[r2SCAN with HSE06 band edges] Y6WO12 (R-3), Cr on W's site (remark: further charges may be stable): (−2/−1) level relative to the valence band maximum = 2.11 eV, (−2/−1) level's depth below the conduction band minimum = 2.43 eV, (−3/−2) level relative to the valence band maximum = 2.85 eV, (−3/−2) level's depth below the conduction band minimum = 1.69 eV